RPBE//r2SCAN+rVV10 run on bare Pt(111), reaction SiMe2(NMe2)2 → SiMe2(NMe2)* + NMe2* (SiMe2(NMe2)2 = bis(dimethylamino)dimethylsilane), 1.07 nm² cell (remark: r2SCAN+rVV10 missed its lab check on barriers; its electronic state is in doubt) finished: activation barrier (from the adsorbed state) = 1.07 eV, transition-state energy (relative to the separated reactants) = 1.97 eV
ωB97X-D3(BJ) run on gaseous Rh(PF3)3⁻, singlet, anion of: tris(trifluorophosphine)rhodium finished: zero-point energy = 0.817 eV
r2SCAN+rVV10 run on ZnEt2 adsorbed on hydroxylated bixbyite Y2O3(111), with 3.1 bridging OH per nm², coverage 0.52 per nm², intact finished: deformation energy of the surface = 0.23 eV, deformation energy of the adsorbate = 0.49 eV, interaction energy of the deformed adsorbate and surface = -2.18 eV, nonlocal dispersion term of the adsorption energy = -0.49 eV
transition-state theory on HSE06-D3(BJ)//r2SCAN+rVV10 run on amorphous WO3 with 4.1 OH per nm² (a model of tungsten's native oxide), reaction O-H* + Hf(NMe2)4 → O-Hf(NMe2)3* + HNMe2 (Hf(NMe2)4 = tetrakis(dimethylamido)hafnium) at a full inhibitor layer of (dimethylamino)trimethylsilane (bound by SiMe3(NMe2) + H* → SiC3H9* + C2H7N; 2.7 per nm²), 1.46 nm² cell, gas at 10 Pa (remark: not checked against measurements; a surface atom is drawn up, over an unknown barrier; from a constrained structure, not a true saddle; one patch of a glass that a learned potential made; the true top may be higher; with estimated vibrations) finished: log10 of the net rate per site in s⁻¹, ignoring competing reactions (150 °C) = -32.3, log10 of the net rate per site in s⁻¹, ignoring competing reactions (250 °C) = -27.2, log10 of the net rate per site in s⁻¹, ignoring competing reactions (350 °C) = -23.6
DFT (r2SCAN) run on sinoite (disilicon dinitride oxide), B incorporated on the O sublattice finished: Bader charge of the B atom (defect charge +3) = 2.25 e, Bader charge of the B atom (defect charge +1) = -0.57 e, Bader charge of the B atom (defect charge 0) = -1.38 e, Bader charge of the B atom (defect charge -1) = -1.89 e, Bader charge of the B atom (defect charge -2) = -2.27 e
DFT (r2SCAN) run on amorphous indium gallium zinc oxide with an atomic ratio of In:Ga:Zn = 3:2:1, interstitial H (charge 0; as H on metal; nearest metals Zn at 1.7 Å, Zn at 2.3 Å, Ga at 2.9 Å, Ga at 3.2 Å and Ga at 3.3 Å) (remark: not checked against measurements; a learned potential made the glass; the structure isn't a minimum in HSE06; this form is never the stable one in HSE06) finished: standard deviation of the whole ESR pattern from In, Ga and H hyperfine splittings = 15.1 mT, standard deviation of the whole ESR pattern from In, Ga and H hyperfine splittings (without the nucleus that adds most) = 4.4 mT, participation ratio of the spin (as a share of a cell of about 170 atoms) = 0.037
ωB97M-V//ωB97X-D3(BJ) run on gaseous MoCl(CO)2, name: dicarbonylchloromolybdenum finished: Mo 4d share of the extra electron's orbital in the relaxed anion = 53 %, O 2p share of the extra electron's orbital in the relaxed anion = 21 %, C 2p share of the extra electron's orbital in the relaxed anion = 18 %, Cl 3p share of the extra electron's orbital in the relaxed anion = 4 %, root-mean-square radius of the extra electron's orbital in the relaxed anion = 1.8 Å
DFT (r2SCAN) run on amorphous oxide of Ga and Zn in the atomic ratio 2:1, O atom (bonded to 1 Ga and 3 Zn; 2.96 Å from the defect) at an O vacancy (charge +2; the missing O was bonded to 1 Ga and 2 Zn; nearest metals Ga at 1.9 Å, Zn at 2.9 Å, Ga at 2.9 Å, Zn at 3.0 Å and Zn at 3.1 Å) (remark: not checked against measurements; a learned potential made the glass; without the cell's charged background, about 0.2 eV higher per unit of positive charge; with the core hole its sign may differ) finished: initial-state O 1s binding-energy shift (relative to its element's mean in the defect-free film) = 0.08 eV, initial-state O 1s binding-energy shift (relative to the same atom without the defect) = 0.36 eV
binary-encounter-Bethe (BEB) theory on Hartree-Fock orbitals with an ωB97M-V threshold run on gaseous ZrCl2(OMe)2, name: dichlorodimethoxozirconium (remark: not checked against measurements; Hartree-Fock's electronic state may differ from DFT's) finished: electron-impact ionization rate coefficient (Maxwellian electrons, kT = 2 eV) = 2.8e-16 m³/s, electron-impact ionization rate coefficient (Maxwellian electrons, kT = 3 eV) = 2.7e-15 m³/s, electron-impact ionization rate coefficient (Maxwellian electrons, kT = 5 eV) = 2e-14 m³/s, electron-impact ionization rate coefficient (Maxwellian electrons, kT = 10 eV) = 1.2e-13 m³/s
HSE06 on r2SCAN geometries run on 3C-SiC (F-43m) with As on 6.25% of the C sites (3.0×10²¹ cm⁻³), periodic array of neutral dopants, at the undoped r2SCAN lattice, no spin-orbit coupling (remark: not checked against measurements) finished: shift on doping of the lowest level into which the valence band edge splits = -0.968 eV, spectral weight of the lowest level into which the valence band edge splits = 14 %, shift on doping of the second-lowest level into which the valence band edge splits = 0.150 eV, spectral weight of the second-lowest level into which the valence band edge splits = 83 %
HSE06 (partly with r2SCAN force constants) + T-matrix and Boltzmann transport run on MgO (Fm-3m), Sc on Mg's site, charge +1, no free-carrier scattering, 1e20 defects/cm³ (remark: the same calculation in r2SCAN missed its lab check on dopants that give free carriers; the defect's scattering is probably a little low) finished: lattice thermal conductivity at 300 K (free paths limited by boundaries to 20 nm) = 18.1 W/(m K), lattice thermal conductivity at 300 K (free paths limited by boundaries to 100 nm) = 29.5 W/(m K), lattice thermal conductivity at 300 K (free paths limited by boundaries to 1000 nm) = 40.4 W/(m K)
RPBE-D3//r2SCAN+rVV10 run on MoO2Cl2(ads) on bare monoclinic-phase ZrO2(-111), coverage 0.75 per nm², reacted: split into MoO2Cl (on O and Zr) and Cl (on Zr), 1 Mo-Cl bond opened (remark: not checked against measurements; other products may be lower) finished: reactive adsorption energy from the gas (negative if exothermic) = -2.26 eV
rev-vdW-DF2 run on *CH3CH2OH → *CH3CHOH + *H over Ir(111) (remark: this method missed its lab check) finished: activation barrier from the adsorbed reactant = 0.66 eV, energy of the transition state relative to the gas-phase reactant = -0.12 eV
ωB97X-D3(BJ) run on gaseous LuH2, name: lutetium dihydride finished: zero-point energy = 0.218 eV
a collision-limit estimate on ωB97M-V//PBE0-D3(BJ) run on gas-phase reaction YCl3(NHMe2) → YCl3 + HNMe2 (remark: not checked against measurements) finished: log10 of an upper bound on the high-pressure rate constant in s⁻¹ (200 °C) = 0.2, log10 of an upper bound on the high-pressure rate constant in s⁻¹ (300 °C) = 3.4, log10 of an upper bound on the high-pressure rate constant in s⁻¹ (400 °C) = 5.6
rev-vdW-DF2 run on *NH3 + *O → *NH2 + *OH on the mixed Al/Rh-terminated RhAl(110) surface (remark: not checked against measurements) finished: reaction energy (each species adsorbed separately) = 0.25 eV
HSE06-D3//r2SCAN+rVV10 run on MgCp2 adsorbed on bare rutile TiO2(110), coverage 0.87 per nm², intact (remark: not checked against measurements; partly dissociated, with a bond stretched by over 18%; depends on the slab's thickness) finished: adsorption energy (negative if bound) = -2.04 eV
hybrid DFT (HSE06) run on wurtzite gallium(III) nitride (No. 186), Mn incorporated on the Ga sublattice, charge -1, spin 5/2, about C3v symmetry, nucleus: N with 3 Ga at 1.90 to 1.91 Å and 1 Mn at 2.07 Å, 2.07 Å from the atom with the most spin, mean of 3 alike finished: principal ¹⁴N hyperfine value (smallest in size) = 0.70 MHz, principal ¹⁴N hyperfine value (middle in size) = 0.80 MHz, principal ¹⁴N hyperfine value (largest in size) = 1.71 MHz, core-polarization part of the isotropic ¹⁴N hyperfine coupling = -0.29 MHz
r2SCAN-D4/SMD//B3LYP-D4 with no outer waters run on complexation of aqueous [TaO(OH)3(H2O)2] by H3PO4 to form [Ta(HPO4)(OH)3(H2O)2] with loss of H2O, ligand, in any protonation state: phosphate (remark: not checked against measurements, and ωB97M-V/SMD's mean absolute error on binding constants is 8.1 log units) finished: log10 of the equilibrium constant at 25 °C = 8.7
optB88-vdW//rev-vdW-DF2 run on SiCl4 on the Si-terminated PtSi(011) surface (axes b < a < c) (remark: the same calculation in rev-vdW-DF2 missed its lab check on binding energies) finished: harmonic free energy of adsorption at 10 Pa (200 °C) = 0.66 eV, harmonic free energy of adsorption at 10 Pa (300 °C) = 0.89 eV, harmonic free energy of adsorption at 10 Pa (400 °C) = 1.12 eV
LC-ωPBE-D3(BJ)/SMD//B3LYP-D4 run on the aqueous cleavage of the Ge-H bond of GeH2(SiH3)-H (a cluster model of SiGe) by OH⁻, 3 further explicit waters, etchant at 1 mol/L, direct path with no adduct (remark: this method missed its lab check; no saddle was found, so a constrained structure stands in for it) finished: Gibbs energy of the first transition state relative to the separated reactants (Ge-O forms and Ge-H breaks, 25 °C) = 127.3 kJ/mol
r2SCAN ΔSCF run on amorphous indium gallium zinc oxide with an atomic ratio of In:Ga:Zn = 3:1:2, O atom (of a hydroxyl; neighbours In at 2.20 Å (which has 6 O), In at 2.20 Å (4 O), In at 2.25 Å (6 O); H at 0.999 Å; 1.0 Å from the defect) at an O vacancy holding two H (charge +2; as one H on metal and a hydroxyl; the missing O was bonded to 2 In, 1 Ga and 1 Zn; nearest metals In at 2.0 Å, In at 2.2 Å, Ga at 2.2 Å, Zn at 2.9 Å and Ga at 3.4 Å) (remark: a learned potential made the glass; without the cell's charged background, about 0.2 eV higher per unit of positive charge) finished: core-level O 1s binding-energy shift (relative to its element's mean in the defect-free film) = 1.23 eV
DFT (r2SCAN) run on amorphous oxide of In and Ga in the atomic ratio 1:2, O vacancy (charge +1; the missing O was bonded to 2 In and 2 Ga; nearest metals Ga at 1.7 Å, In at 2.0 Å, In at 2.4 Å, Ga at 2.5 Å and Ga at 3.4 Å) (remark: not checked against measurements; a learned potential made the glass; this form is never the stable one in HSE06) finished: standard deviation of the whole ESR pattern from In, Ga and H hyperfine splittings = 122.2 mT, standard deviation of the whole ESR pattern from In, Ga and H hyperfine splittings (without the nucleus that adds most) = 44.4 mT, participation ratio of the spin (as a share of a cell of about 180 atoms) = 0.050
PBEsol on HSE06 geometries run on wurtzite zinc(II) oxide (No. 186), C incorporated on the O sublattice, charge +1, spin 3/2, about C3v symmetry, nucleus: Zn with 3 O at 1.93 to 1.94 Å and 1 C at 2.14 Å, 2.14 Å from the atom with the most spin, mean of 3 alike (remark: this charge is never the stable one) finished: quadrupole coupling eQVzz/h of ⁶⁷Zn = 29.7 MHz, net spin on the atom (in its Voronoi cell) = 0.124 electrons
detailed balance with unit sticking on RPBE//rev-vdW-DF2 run on Ni(CH2CHCH2)2 on the Ni/Si-terminated (111) surface of NiSi (remark: the same calculation in rev-vdW-DF2 missed its lab check on binding energies) finished: log10 of the desorption rate constant in s⁻¹ (200 °C) = 0.0, log10 of the desorption rate constant in s⁻¹ (300 °C) = 3.2, log10 of the desorption rate constant in s⁻¹ (400 °C) = 5.3
r2SCAN+rVV10//rev-vdW-DF2 run on *CH3C(N)NC(CH2)O → *CH3C(N)NCCH2 + *O over Cu(111) (remark: the same calculation in rev-vdW-DF2 missed its lab check) finished: activation barrier from the adsorbed reactant = 1.48 eV
RPBE run on cadmium telluride (No. 216), in tension along [111], other stresses relaxed (remark: not checked against measurements) finished: engineering tensile strain at the peak stress = 12.5 %
hybrid DFT (HSE06) run on h-BN (P63/mmc), O on N's site, at the measured lattice, charge 0, spin 1/2, about Cs symmetry, nucleus: B with 2 N at 1.47 Å and 1 O at 1.61 Å, with the most spin finished: quadrupole coupling eQVzz/h of ¹¹B = 2.71 MHz, field-gradient asymmetry η = 0.10, net spin on the atom (in its Voronoi cell) = 0.612 electrons, net s spin on the atom (in its PAW sphere) = 0.074 electrons, net p spin on the atom (in its PAW sphere) = 0.262 electrons
r2SCAN+rVV10 run on a shorted capacitor of tetragonal (P4mm) BaTiO3 (001) between Ru-ended RuAl(001) electrodes, 16 cation planes thick, ending in TiO2 below and BaO above, CsCl-type RuAl strained to fit the film, abrupt single-domain model, polarized toward the top interface (remark: not checked against measurements; the electrode is strained by up to 5.9%) finished: out-of-plane strain in the film's middle (relative to the bulk at the same in-plane lattice) = -0.9 %
r2SCAN+rVV10 run on polar orthorhombic (Pca21) ZrO2 with Ba on 6.25% of the cation sites and compensating vacancies on 3.12% of the O sites, (111) film at 0% biaxial strain, one quasi-random Zr30Ba2O62 cell, single domain, axis 1 the long one and 3 along the polarization as counted from fluorite (remark: not checked against measurements) finished: piezoelectric constant d33,f of a clamped film (along its normal) = -5.00 pm/V
DFT (r2SCAN) run on non-crystalline Ga2O3, Ga atom (neighbours O at 1.82, 1.83, 1.86 and 1.89 Å; nearest metal Ga at 2.96 Å; 2.49 Å from the defect) at interstitial H (charge 0; as H on metal; nearest metals Ga at 1.8 Å, Ga at 2.5 Å, Ga at 2.5 Å, Ga at 2.8 Å and Ga at 3.0 Å) (remark: a learned potential made the glass; this method's Ga and In couplings were 30 to 70% too small in two measured radicals; the isotropic part lacks core polarization; this form is never the stable one in HSE06) finished: isotropic ⁶⁹Ga hyperfine coupling = -65.3 MHz, principal ⁶⁹Ga hyperfine value (smallest in size) = -62.9 MHz, principal ⁶⁹Ga hyperfine value (middle in size) = -64.8 MHz, principal ⁶⁹Ga hyperfine value (largest in size) = -68.2 MHz
harmonic transition-state theory on optB88-vdW//rev-vdW-DF2 run on dissociation of adsorbed SiH2Cl2 into SiH2Cl* and Cl* on Si-terminated t-WSi2(112) (tetragonal) (remark: the same calculation in rev-vdW-DF2 missed its lab check on barriers) finished: log10 of the forward rate constant in s⁻¹ (200 °C) = 6.9, log10 of the forward rate constant in s⁻¹ (300 °C) = 7.8, log10 of the forward rate constant in s⁻¹ (400 °C) = 8.4, log10 of the backward rate constant in s⁻¹ (300 °C, per site at unit coverages) = -3.0, log10 of the reaction probability per collision from the gas (300 °C) = -4.2